compound  theory  remark  result
isolated Pt adatom on the clean p(2×2) buckled-dimer Ge(100) surface  GGA-PBEsol  the same calculation in r2SCAN+rVV10 missed its lab check on barriers; the adatom is metastable, as it's lower once it enters or rearranges the surface; it may sink or react before it hops  minimum activation energy for surface diffusion by hopping 0.314 eV; adatom migration barrier for hopping in the second most favorable direction 0.658 eV
single Au adatom on clean RuAl(110)  RPBE  the same calculation in r2SCAN+rVV10 missed its lab check on barriers  minimum activation energy for surface diffusion by hopping 0.209 eV
a single Pt adatom on 4H-SiC(0001), with one H on each top Si atom  GGA-PBEsol  the same calculation in r2SCAN+rVV10 missed its lab check on barriers; it has partly or wholly broken a bond of the surface  minimum activation energy for surface diffusion by hopping 0.320 eV
isolated Pt adatom on Co(0001) under 3% biaxial tensile strain  r2SCAN+rVV10  not checked against measurements  minimum activation energy for surface diffusion by hopping 0.094 eV
Fe monomer on Pt(100)  r2SCAN+rVV10  this method missed its lab check on barriers  minimum activation energy for surface diffusion by hopping 1.295 eV; Ea (exchange mechanism, adatom with surface atom) 0.682 eV
Cu monomer on Nb(100)  GGA-PBEsol  the same calculation in r2SCAN+rVV10 missed its lab check on barriers  minimum activation energy for surface diffusion by hopping 0.749 eV; Ea (exchange mechanism, adatom with surface atom) 0.974 eV
isolated Ti adatom on W(110) under 1.5% biaxial tensile strain  GGA-PBEsol  not checked against measurements  minimum activation energy for surface diffusion by hopping 0.491 eV
Mn/Mo(110) (single adatom, 3% biaxial compression)  RPBE  not checked against measurements  minimum activation energy for surface diffusion by hopping 0.250 eV